{"formula": "wurtzite InN", "sg": "P63mc", "case": "(11-20) surface, 5.4 Å film", "xc": "PBEsol+D3", "remark": "doubtful: it includes the strain energy of another functional's geometry", "surface energy γ [J/m2]": 1.64}
{"formula": "MoRe", "sg": "R-3m", "case": "(10-10) surface, 4.8 Å film", "xc": "PBEsol", "remark": "doubtful: it includes the strain energy of another functional's geometry", "surface energy γ [J/m2]": 3.29}
{"formula": "ordered LiMg0.5Cd0.5", "sg": "No. 225", "case": "(110)-oriented surface, 4.7 Å thick", "xc": "PET-MAD-S 1.6 (machine-learned potential)", "surface energy γ [J/m2]": 0.64}
{"formula": "Ti3CN2", "sg": "No. 71", "case": "(001)-oriented surface, 9.1 Å thick", "xc": "PBE", "surface energy γ [J/m2]": 2.63}
{"formula": "CuScSe2", "sg": "No. 122", "case": "(110)-oriented surface, 4.0 Å thick", "xc": "rev-vdW-DF2", "remark": "doubtful: it includes the strain energy of another functional's geometry", "surface energy γ [J/m2]": 0.34}
{"formula": "Al3P2As", "sg": "Pmn21", "case": "(100) surface, 7.9 Å film", "xc": "RPBE", "remark": "doubtful: it includes the strain energy of another functional's geometry", "surface energy γ [J/m2]": 0.71}
{"formula": "orthorhombic BaI2", "sg": "No. 62", "case": "(010)-oriented surface, 8.2 Å thick", "xc": "optB88-vdW", "remark": "doubtful: it includes the strain energy of another functional's geometry", "surface energy γ [J/m2]": 0.30}
{"formula": "alpha′-Ag3In", "sg": "Pm-3m", "case": "(111) surface, 7.2 Å film", "xc": "PBE", "remark": "doubtful: it includes the strain energy of another functional's geometry", "surface energy γ [J/m2]": 0.54}
{"formula": "zinc-blende CuCl", "case": "(110)-oriented surface, 9.6 Å thick", "xc": "PBE", "remark": "doubtful: the cells may differ in a second way, such as a distortion that only some of them made, so their differences needn't come from the stated change", "surface energy γ [J/m2]": -0.03}
{"formula": "BeZnO2", "sg": "No. 122", "case": "(110)-oriented surface, 4.6 Å thick", "xc": "PBEsol", "remark": "doubtful: it includes the strain energy of another functional's geometry", "surface energy γ [J/m2]": 1.58}
{"formula": "α-AlH3", "case": "(11-20)-oriented surface, 4.5 Å thick", "xc": "PET-OMAD-S+D3(BJ) (machine-learned potential)", "surface energy γ [J/m2]": 0.91}
{"formula": "hcp Ru", "sg": "P63/mmc", "case": "(0001) surface, 8.5 Å film", "xc": "r2SCAN", "remark": "doubtful: it includes the strain energy of another functional's geometry", "surface energy γ [J/m2]": 2.79}
{"formula": "HfNbCN", "sg": "No. 123", "case": "(110)-oriented surface, 4.5 Å thick", "xc": "PET-OMAD-S (machine-learned potential)", "surface energy γ [J/m2]": 1.54}
{"formula": "PdSbTe", "sg": "No. 198", "case": "(001)-oriented surface, 6.6 Å thick", "xc": "PET-MAD-S 1.6 (machine-learned potential)", "surface energy γ [J/m2]": 0.39}
{"formula": "Al4GeO8", "sg": "No. 12", "case": "(001)-oriented surface, 15.2 Å thick", "xc": "SevenNet-0 (machine-learned potential)", "surface energy γ [J/m2]": 1.34}
{"formula": "PbSbAsO6", "sg": "No. 149", "case": "(11-20)-oriented surface, 5.2 Å thick", "xc": "r2SCAN", "remark": "doubtful: it includes the strain energy of another functional's geometry", "surface energy γ [J/m2]": 0.73}
{"formula": "MnP-type IrSi", "sg": "Pnma", "case": "(001) surface, 9.4 Å film", "xc": "PBEsol", "surface energy γ [J/m2]": 2.49}
{"formula": "Ga3As2P", "sg": "No. 119", "case": "(100)-oriented surface, 10.0 Å thick", "xc": "LDA", "remark": "doubtful: it includes the strain energy of another functional's geometry", "surface energy γ [J/m2]": 0.86}
{"formula": "TiSnSe4", "sg": "Imma", "case": "(110) surface, 10.4 Å film", "xc": "r2SCAN", "remark": "doubtful: it includes the strain energy of another functional's geometry", "surface energy γ [J/m2]": 0.21}
{"formula": "CsCl-type CsBr", "sg": "No. 221", "case": "(110)-oriented surface, 9.0 Å thick", "xc": "PBEsol", "surface energy γ [J/m2]": 0.15}
{"formula": "Na2S", "sg": "No. 62", "case": "(001)-oriented surface, 16.6 Å thick", "xc": "PET-OMat-S (machine-learned potential)", "surface energy γ [J/m2]": 0.36}
{"formula": "Mg2ZnO3", "sg": "No. 164", "case": "(10-10)-oriented surface, 10.4 Å thick", "xc": "SCAN", "remark": "doubtful: it includes the strain energy of another functional's geometry", "surface energy γ [J/m2]": 2.92}
{"formula": "ordered PbSe0.5Te0.5", "sg": "No. 166", "case": "(11-20)-oriented surface, 4.4 Å thick", "xc": "PET-OMAD-S (machine-learned potential)", "surface energy γ [J/m2]": 0.25}
{"formula": "Si2C", "sg": "No. 227", "case": "(001)-oriented surface, 8.1 Å thick", "xc": "non-SCC DFTB (tight binding)", "surface energy γ [J/m2]": 0.53}
{"formula": "GaAlSb2", "sg": "Cm", "case": "(010) surface, 5.6 Å film", "xc": "r2SCAN", "remark": "doubtful: it includes the strain energy of another functional's geometry", "surface energy γ [J/m2]": 0.22}
{"formula": "rock-salt ZnO", "sg": "No. 225", "case": "(110)-oriented surface, 10.7 Å thick", "xc": "PBE", "surface energy γ [J/m2]": 1.41}
{"formula": "scheelite-type ZrGeO4", "case": "(001)-oriented surface, 10.5 Å thick", "xc": "PBE", "remark": "doubtful: it includes the strain energy of another functional's geometry", "surface energy γ [J/m2]": 0.78}
{"formula": "RuIr", "sg": "No. 123", "case": "(110)-oriented surface, 9.5 Å thick", "xc": "r2SCAN", "remark": "doubtful: it includes the strain energy of another functional's geometry", "surface energy γ [J/m2]": 3.35}
{"formula": "α-Fe", "case": "(110)-oriented surface, 7.9 Å thick", "xc": "MACE-MPA-0 (machine-learned potential)", "surface energy γ [J/m2]": 2.36, "expt.": "Fe (bcc, Im-3m): mean surface energy 2.1 J/m²"}
{"formula": "LiIn2", "sg": "No. 164", "case": "(0001)-oriented surface, 21.7 Å thick", "xc": "PBE", "surface energy γ [J/m2]": 0.56}
{"formula": "ordered Sc0.25Ga0.25Al0.5N", "sg": "No. 99", "case": "(110)-oriented surface, 10.7 Å thick", "xc": "PBE", "surface energy γ [J/m2]": 0.85}
{"formula": "SrAlSi", "sg": "No. 187", "case": "(11-20)-oriented surface, 8.5 Å thick", "xc": "r2SCAN+D4", "remark": "doubtful: it includes the strain energy of another functional's geometry", "surface energy γ [J/m2]": 1.06}